Calculated properties

According to r²SCAN, Tb3AuSnS7 in P63 has an ε_∞ of 7.46, a frequency of the lowest-lying optic mode at the zone centre of 40 cm^-1, a highest zone-centre phonon wavenumber with the longitudinal-optical (LO) correction of 399 cm^-1 and a mean wavenumber of the polar vibrational modes of 118 cm^-1. According to r2SCAN+rVV10, TlSrBiCl6 (thallium strontium bismuth chloride) in Imm2, #44 has an atomic volume of 28.4 Å3/atom. At the GGA-PBEsol level, intermetallic LuZnIn2 in P4/mmm, #123 shows an atomic volume of 20.8 Å3/atom. According to HSE, CsHg2ScCl6 in C2/m has a calculated minimum vertical gap between the valence and conduction bands of 3.60 eV.